Computed values

Formula  System  Method  Remark  Result
one N atom replacing one O atom in amorphous In-Ga oxide (In:Ga atomic ratio 3:1)  at an O site originally bonded to Ga at 1.82 Å, In at 2.23 Å, In at 2.24 Å, Fermi level at the conduction band minimum, against ½N2 and ½O2  hybrid DFT (HSE06)  a learned potential made the glass; not checked against measurements, and a related check on crystals missed; a single hole may be bound too weakly; one site in one model  E_form, charge state 0 4.47 eV
CN on the (10-11) surface of ruthenium  -  r2SCAN+rVV10//rev-vdW-DF2  the same calculation in rev-vdW-DF2 missed its lab check  energy of formation from CH4(g), NH3(g) and H2(g) 1.23 eV
SiHCH2CHCH2 adsorbed on Si-terminated IrSi(011) (axes b < a < c)  -  optB88-vdW//rev-vdW-DF2  the same calculation in rev-vdW-DF2 missed its lab check  energy of formation from CH4(g), SiH4(g) and H2(g) 1.02 eV
H2O/2OH defect from one additional water molecule in reduced-density a-InGaZnO4 (5.53 g/cm³)  at a site beside a void where it rests at charge 0 as two hydroxyls, with O bonded to In at 2.14 Å, In at 2.21 Å, In at 2.26 Å, and O bonded to In at 2.14 Å, In at 2.20 Å, Fermi level at the conduction band minimum, against water vapour  HISS  a learned potential made the glass; not checked against measurements, and a related check on crystals missed; without dispersion; one site in one model  E_form, charge state 0 -1.43 eV